First-principles data

crystal, symmetry, system, functional, result
InRuSc, I4mm, Mössbauer hyperfine parameters of 99Ru, r2SCAN, Ru isomer shift relative to Ru metal -0.48 mm/s; Ru quadrupole coupling constant -0.73 mm/s; EFG tensor eigenvalue V_zz for Ru -9.48 ×10²¹ V/m²; η_Q(Ru) 0.00
MnMo4Si3, I4/mcm, -, r2SCAN, calculated band gap 0.00 eV
GeIr2La, I41/amd, -, r2SCAN, interband contribution to ε_2 at 0.5 eV 24; interband contribution to ε_2 at 0.75 eV 29; interband contribution to ε_2 at 1 eV 34; interband contribution to ε_2 at 1.25 eV 31; interband contribution to ε_2 at 1.5 eV 25; interband contribution to ε_2 at 2 eV 22
ZnScNpO6, P-31c, -, r2SCAN, energy separation to the next conduction band 0.00 eV; hole effective mass 2.9 mₑ; hole DOS effective mass 4.7 mₑ; effective valence band density of states (300 K) 2.6e+20 cm⁻³; ΔE(VB1–VB2) 0.07 eV